Computed values

- UCrGa2 (P21/m, #11): r2SCAN orbital-resolved DOS at EF for U 6d (eV⁻¹ per U atom) 0.14, orbital-resolved DOS at EF for U 5f (eV⁻¹ per U atom) 0.78, orbital-resolved DOS at EF for Cr 3d (eV⁻¹ per Cr atom) 0.28, orbital-resolved DOS at EF for Ga 4s (eV⁻¹ per Ga atom) 0.013, orbital-resolved DOS at EF for Ga 4p (eV⁻¹ per Ga atom) 0.057
- Sr4AgN (P21/c, #14): r2SCAN orbital-resolved DOS at EF for Sr 4d (eV⁻¹ per Sr atom) 0.47, orbital-resolved DOS at EF for Ag 4d (eV⁻¹ per Ag atom) 0.012, orbital-resolved DOS at EF for N 2p (eV⁻¹ per N atom) 0.16
- Pt8B2P (C2/m, #12): r2SCAN orbital-resolved DOS at EF for Pt 5d (eV⁻¹ per Pt atom) 0.41, orbital-resolved DOS at EF for B 2p (eV⁻¹ per B atom) 0.16, orbital-resolved DOS at EF for P 3p (eV⁻¹ per P atom) 0.21
- HfZrCTe (R3m, #160): r2SCAN orbital-resolved DOS at EF for Hf 5d (eV⁻¹ per Hf atom) 0.27, orbital-resolved DOS at EF for Zr 4d (eV⁻¹ per Zr atom) 0.27, orbital-resolved DOS at EF for C 2p (eV⁻¹ per C atom) 0.044, orbital-resolved DOS at EF for Te 5s (eV⁻¹ per Te atom) 0.007, orbital-resolved DOS at EF for Te 5p (eV⁻¹ per Te atom) 0.025
- CuMg4O5 (I4/mmm, #139): r²SCAN+U orbital-resolved DOS at EF for Cu 3d (eV⁻¹ per Cu atom) 0.36, orbital-resolved DOS at EF for O 2p (eV⁻¹ per O atom) 0.040
- La2RhPd3Al4 (P-4m2, #115): r2SCAN orbital-resolved DOS at EF for La 5d (eV⁻¹ per La atom) 1.06, orbital-resolved DOS at EF for La 4f (eV⁻¹ per La atom) 0.098, orbital-resolved DOS at EF for Rh 4d (eV⁻¹ per Rh atom) 0.68, orbital-resolved DOS at EF for Pd 4d (eV⁻¹ per Pd atom) 0.26, orbital-resolved DOS at EF for Al 3p (eV⁻¹ per Al atom) 0.71
- Nb2Pd3Cu (P4/mmm, #123): r2SCAN orbital-resolved DOS at EF for Nb 4d (eV⁻¹ per Nb atom) 1.23, orbital-resolved DOS at EF for Pd 4d (eV⁻¹ per Pd atom) 0.36, orbital-resolved DOS at EF for Cu 3d (eV⁻¹ per Cu atom) 0.21
- ScHfNi2 (Amm2, #38): r2SCAN orbital-resolved DOS at EF for Sc 3d (eV⁻¹ per Sc atom) 0.60, orbital-resolved DOS at EF for Hf 5d (eV⁻¹ per Hf atom) 0.69, orbital-resolved DOS at EF for Ni 3d (eV⁻¹ per Ni atom) 0.24
- Sc4CS (Imma, #74): r2SCAN orbital-resolved DOS at EF for Sc 3d (eV⁻¹ per Sc atom) 0.84, orbital-resolved DOS at EF for C 2p (eV⁻¹ per C atom) 0.071, orbital-resolved DOS at EF for S 3p (eV⁻¹ per S atom) 0.027
- AuSb2O6 (P42/mnm, #136): r2SCAN orbital-resolved DOS at EF for Au 5d (eV⁻¹ per Au atom) 0.73, orbital-resolved DOS at EF for Sb 5s (eV⁻¹ per Sb atom) 0.012, orbital-resolved DOS at EF for Sb 5p (eV⁻¹ per Sb atom) 0.011, orbital-resolved DOS at EF for O 2p (eV⁻¹ per O atom) 0.10
- Fe5Pd6Cu (Immm, #71): r2SCAN orbital-resolved DOS at EF for Fe 3d (eV⁻¹ per Fe atom) 0.62, orbital-resolved DOS at EF for Pd 4d (eV⁻¹ per Pd atom) 0.19, orbital-resolved DOS at EF for Cu 3d (eV⁻¹ per Cu atom) 0.15
- Au7Al (Fm-3m, #225): r2SCAN orbital-resolved DOS at EF for Au 5d (eV⁻¹ per Au atom) 0.096, orbital-resolved DOS at EF for Al 3p (eV⁻¹ per Al atom) 0.48
- C26H22N6S8 (P-1, #2): r²SCAN+rVV10 orbital-resolved DOS at EF for C 2p (eV⁻¹ per C atom) 0.048, orbital-resolved DOS at EF for H 1s (eV⁻¹ per H atom) 0.002, orbital-resolved DOS at EF for N 2p (eV⁻¹ per N atom) 0.024, orbital-resolved DOS at EF for S 3p (eV⁻¹ per S atom) 0.18
- LaCo4Ge2 (P42/mnm, #136): r2SCAN orbital-resolved DOS at EF for La 5d (eV⁻¹ per La atom) 0.34, orbital-resolved DOS at EF for La 4f (eV⁻¹ per La atom) 0.11, orbital-resolved DOS at EF for Co 3d (eV⁻¹ per Co atom) 0.73, orbital-resolved DOS at EF for Ge 4s (eV⁻¹ per Ge atom) 0.019, orbital-resolved DOS at EF for Ge 4p (eV⁻¹ per Ge atom) 0.31
- ScMnPdPt (F-43m, #216): r2SCAN orbital-resolved DOS at EF for Sc 3d (eV⁻¹ per Sc atom) 0.56, orbital-resolved DOS at EF for Mn 3d (eV⁻¹ per Mn atom) 0.21, orbital-resolved DOS at EF for Pd 4d (eV⁻¹ per Pd atom) 0.21, orbital-resolved DOS at EF for Pt 5d (eV⁻¹ per Pt atom) 0.24
- Pa2Os3Si (R-3m): r2SCAN orbital-resolved DOS at EF for Pa 6d (eV⁻¹ per Pa atom) 0.39, orbital-resolved DOS at EF for Pa 5f (eV⁻¹ per Pa atom) 1.17, orbital-resolved DOS at EF for Os 5d (eV⁻¹ per Os atom) 0.67, orbital-resolved DOS at EF for Si 3p (eV⁻¹ per Si atom) 0.18